First-principles data

| Formula | Symmetry | System | Method | Result |
|---|---|---|---|---|
| NH4Fe(HCO2)Cl2 | C2/c | - | r²SCAN+U+rVV10 shifted to the HSE06 gap | direct absorption edge (α = 1 μm⁻¹) 4.11 eV; calculated E_onset − Eg 0.43 eV; direct absorption edge (α = 10 μm⁻¹) 5.69 eV; direct absorption coefficient at 589 nm 0.00 per μm; photovoltaic efficiency limit of a 0.5 μm film from direct optical transitions 0.0 % |
| V12Ge3Si | Pmmm | - | r²SCAN | Si 3p orbital occupancy per atom 3.2; barycentre of the filled part of the Si 3p band referenced to the Fermi energy -3.54 eV |
| Fe3Ir2Pd | P4/mmm | iridium-193 Mössbauer spectra | r²SCAN | Ir Mössbauer shift δ (w.r.t. Ir metal) 0.59 mm/s |
| Gd6WO12 | R-3 | - | r²SCAN | 11 component of the elastic stiffness tensor in Voigt notation 238 GPa; 12 component of the elastic stiffness tensor in Voigt notation 119 GPa; 13 component of the elastic stiffness tensor in Voigt notation 95.3 GPa; 33 component of the elastic stiffness tensor in Voigt notation 255 GPa; 44 component of the elastic stiffness tensor in Voigt notation 71.8 GPa; 14 component of the elastic stiffness tensor in Voigt notation -4.0 GPa |
| LiFeGaF6 | P42nm | - | HSE06 | largest sphere-integrated Fe moment magnitude 3.48 μ_B |
| MnMoO4 | Cmcm | - | HSE06 | calculated electronic band gap 3.82 eV |
| NiZn6 | Cmcm | - | r²SCAN | dip position in the reflection spectrum 580 nm; reflectance at the dip 61 % |
| Be2Am2SiO7 | P-421m | - | r²SCAN | E_form -3.14 eV/atom |
| KNa6Au4 | P-6m2 | - | r²SCAN | V/N 26.4 A^3/atom |
| Ag2Mo2O7 | P-1 | - | r²SCAN with spin–orbit coupling | valence-band spin-splitting energy 0.00 meV; valence-band spin-splitting constant 0.00 eV Å; conduction-electron spin splitting 0.00 meV; linear spin-splitting coefficient of the conduction band 0.00 eV Å |
| Sr2CaAgN | P4/mmm | - | r²SCAN+rVV10 | Ag 4d orbital occupancy per atom 9.9; barycentre of the filled part of the Ag 4d band referenced to the Fermi energy -4.78 eV; N 2p orbital occupancy per atom 4.9; barycentre of the filled part of the N 2p band referenced to the Fermi energy -1.79 eV |
| YAuAl3 | Pnma | - | r²SCAN | R(450 nm) 57 %; R(550 nm) 58 %; R(633 nm) 57 %; R(650 nm) 57 % |